A Cr_Ga center in wurtzite gallium(III) nitride (P63mc) (charge 0, spin 3/2, about C1 symmetry, nucleus: Ga with 4 N at 1.94 to 1.95 Å, 3.21 Å from the atom with the most spin) was studied in HSE06 (remark: the isotropic part lacks core polarization), where its A_iso(⁶⁹Ga) equals 29.8 MHz and its dipolar hyperfine coupling T(⁶⁹Ga) (A∥ = A_iso + 2T) equals 1.46 MHz.